We ran r2SCAN meta-GGA on the (0001) facet of SnPt₃ in #194 (4.6-Å-thick slab) and found that its density of states within about 0.2 eV of the Fermi level is 1.012 states/eV per atom.

When the (100) facet of IrZrBa in #129 (9.3-Å-thick slab) is calculated with DFT (PBEsol), the density of states within about 0.2 eV of the Fermi level is 1.185 states/eV per atom.

We ran r2SCAN meta-GGA on the (101) facet of In₃Sr₂Ba in #123 (7.7-Å-thick slab) and found that its density of states within about 0.2 eV of the Fermi level is 0.562 states/eV per atom.

When a thin film exposing the (0001) face of Y₃Ca (approximately 11 Å in thickness, {0001}-oriented in the parent hexagonal frame, lanthanum in place of the outermost calcium) is calculated with DFT-LDA, the density of states within about 0.2 eV of the Fermi level is 1.986 states/eV per atom.

We ran r2SCAN meta-GGA on the (100) surface of Y2Mo2Ge2C in C2/m (13.7 Å film) and found that its density of states within about 0.2 eV of the Fermi level is 0.427 states/eV per atom.

We ran BLYP on LaNi2SbN in Cmcm and found that its density of states within about 0.2 eV of the Fermi level is 0.816 states/eV per atom.

When the (001) facet of ordered Si₀.₅Sn₀.₅ in #69 (21.9 Å slab, dangling bonds saturated with H) is calculated with TM, the density of states within about 0.2 eV of the Fermi level is 0.055 states/eV per atom.

When the (001) surface of V2PtNi8 in C2/m (10.8 Å film) is calculated with DFT (PBEsol), the density of states within about 0.2 eV of the Fermi level is 1.188 states/eV per atom.

When the (100) surface of La4RuIr in Cmmm (14.1 Å film) is calculated with WC, the density of states within about 0.2 eV of the Fermi level is 0.660 states/eV per atom.

We ran HSE06 hybrid DFT on InZr₂N in #166 and found that its density of states within about 0.2 eV of the Fermi level is 0.347 states/eV per atom and its mean Fermi velocity is 4.646 10⁵ m/s.

We ran DFT (PBEsol) on the (100) facet of Mo₂MgSi₂ in #127 (13.2-Å-thick slab) and found that its density of states within about 0.2 eV of the Fermi level is 0.634 states/eV per atom.

When the (0001) facet of Mo₂W₄Ta₃ in #164 (16.5-Å-thick slab) is calculated with DFT (PBEsol), the density of states within about 0.2 eV of the Fermi level is 0.664 states/eV per atom.

When Ni₃CoFe₃ in #160 is calculated with r2SCAN meta-GGA, the density of states within about 0.2 eV of the Fermi level is 0.921 states/eV per atom, the spin polarisation near the Fermi level is -71.15 % and the largest spin moment on one atom is 2.911 μB.

When the (100) facet of Bi₂AuSr in #129 (9.5-Å-thick slab) is calculated with HSE06 hybrid DFT, the density of states within about 0.2 eV of the Fermi level is 0.353 states/eV per atom.

When the (100) facet of InAu₄ in #87 (9.9-Å-thick slab) is calculated with HSE06 hybrid DFT, the density of states within about 0.2 eV of the Fermi level is 0.256 states/eV per atom.

When the (112̄0) facet of Sn₆Au₃Pd in #156 (9.0-Å-thick slab) is calculated with r2SCAN meta-GGA (remark: doubtful), the density of states within about 0.2 eV of the Fermi level is 0.333 states/eV per atom.

We ran vdW-DF-cx on a (111) film of Hf2Co6B (about 9 Å thick (on the ordered crystal's own axes)) and found that its density of states within about 0.2 eV of the Fermi level is 1.051 states/eV per atom, its spin polarisation near the Fermi level is -44.97 % and its largest spin moment on one atom is 0.659 μB.

We ran r2SCAN meta-GGA on the (10-10) surface of Ba2Au6Ge3 in P-62m (20.5 Å film) and found that its density of states within about 0.2 eV of the Fermi level is 0.373 states/eV per atom.

We ran MS-PBEl on the (110) facet of D03 AlV₃ (8.5-Å-thick slab) and found that its density of states within about 0.2 eV of the Fermi level is 0.916 states/eV per atom.

When the (100) facet of ZnPt₂LaSi in #129 (8.4-Å-thick slab) is calculated with vdW-DF2, the density of states within about 0.2 eV of the Fermi level is 0.644 states/eV per atom.

We ran DFT (PBEsol) on the (001) facet of Ni₅Pt₆P in #71 (11.5-Å-thick slab) and found that its density of states within about 0.2 eV of the Fermi level is 1.332 states/eV per atom, its spin polarisation near the Fermi level is -39.22 % and its largest spin moment on one atom is 0.763 μB.

We ran DFT-LDA on a sheet of InSb2Se in R3m (2 layers) and found that its density of states within about 0.2 eV of the Fermi level is 0.384 states/eV per atom.

We ran vdW-DF3-opt1 on NiRu₃Mo₂ in #156 and found that its density of states within about 0.2 eV of the Fermi level is 1.066 states/eV per atom.

We ran OFR2 on InCuO₃ in #160 and found that its density of states within about 0.2 eV of the Fermi level is 0.383 states/eV per atom.

We ran HSE06 hybrid DFT on the (101̄0) facet of GaIr₃Hf₃Ge₂ in #189 (5.6-Å-thick slab) and found that its density of states within about 0.2 eV of the Fermi level is 0.456 states/eV per atom.

We ran HSE06 hybrid DFT on the (100) surface of CoNbGe2 in P4/nmm (9.2 Å film) and found that its density of states within about 0.2 eV of the Fermi level is 0.365 states/eV per atom.

We ran HSE06 hybrid DFT on fcc zirconium and found that its density of states within about 0.2 eV of the Fermi level is 1.175 states/eV per atom and its mean Fermi velocity is 5.517 10⁵ m/s.

We ran r2SCAN+rVV10 on the (11-20) surface of La2RhAs2 in P63/mmc (8.5 Å film) and found that its density of states within about 0.2 eV of the Fermi level is 0.680 states/eV per atom.

We ran r2SCAN meta-GGA on the (001) facet of NiPt₅Fe₆ in #71 (11.2-Å-thick slab) and found that its density of states within about 0.2 eV of the Fermi level is 0.742 states/eV per atom, its spin polarisation near the Fermi level is -68.34 % and its largest spin moment on one atom is 3.423 μB.

We ran r2SCAN meta-GGA on ZnSrLiF₆ in #149 and found that its density of states within about 0.2 eV of the Fermi level is 1.034 states/eV per atom.

We ran r2SCAN+SOC on the (110) surface of Sc2RuBi in P4/mmm (4.6 Å film) and found that its density of states within about 0.2 eV of the Fermi level is 0.720 states/eV per atom.

We ran HSE06 hybrid DFT on a thin film exposing the (110) face of AlOs (with a thickness of about 11 Å) and found that its density of states within about 0.2 eV of the Fermi level is 0.726 states/eV per atom.